Computed values

[r2SCAN] an O vacancy holding two H in amorphous In-Ga-Zn oxide (In:Ga:Zn = 10:1:1) (remark: a learned potential made the glass; not checked against measurements): std. dev. of ΔE_r per H over sites, vacancy filled from H2 gas, charge 0 when empty and 0 when filled, Fermi level at the conduction band minimum = 0.18 eV, std. dev. of ΔE_r per H over sites, vacancy filled from H2 gas, charge +2 when empty and 0 when filled, Fermi level at the conduction band minimum = 0.38 eV
[HSE06 (relaxed in HSE06)] two H trapped at one O vacancy in amorphous In–Ga–Zn–O with an In:Ga:Zn cation ratio of 1:2:1 (remark: a learned potential made the glass; not checked against measurements): std. dev. of ΔE_r per H over sites, vacancy filled from H2 gas, charge 0 when empty and 0 when filled, Fermi level at the conduction band minimum = 0.13 eV, std. dev. of ΔE_r per H over sites, vacancy filled from H2 gas, charge +2 when empty and 0 when filled, Fermi level at the conduction band minimum = 0.27 eV
[HISS] an O vacancy holding one H in amorphous Ga2O3 (remark: a learned potential made the glass; not checked against measurements): std. dev. of ΔE_r per H over sites, vacancy filled from H2 gas, charge 0 when empty and +1 when filled, Fermi level at the conduction band minimum = 0.40 eV, std. dev. of ΔE_r per H over sites, vacancy filled from H2 gas, charge +2 when empty and +1 when filled, Fermi level at the conduction band minimum = 0.51 eV
[HISS] one H atom captured in an O vacancy in a-InGaZnO_x (In:Ga:Zn = 1:3:6) (remark: a learned potential made the glass; not checked against measurements): std. dev. of ΔE_r per H over sites, vacancy filled from H2 gas, charge 0 when empty and +1 when filled, Fermi level at the conduction band minimum = 0.33 eV, std. dev. of ΔE_r per H over sites, vacancy filled from H2 gas, charge +2 when empty and +1 when filled, Fermi level at the conduction band minimum = 0.53 eV